First-principles data

Formula  Case  Theory  Remark  net Bader charge of the gallium atom under attack [e]  AIM charge on the departing oxygen atom [e]  Bader charge of the molecule-derived attacking H [e]  Bader charge q(H) of the transferred atom [e]
amorphous InGaZnO4  reaction Ga-O + H2 → Ga-H + H-O of one molecule with one Ga-O bond, at one 2.11 Å bond picked as typical, with the attacked Ga bonded to 5 O, and the leaving O to 1 Zn, 2 In and 1 Ga at angles of 98°, 110° and 139° to the bond, in the product  r²SCAN+rVV10  a learned potential made the glass; other bonds change too; reducing the cations instead may be far more favourable  1.79  -1.30  -0.39  0.64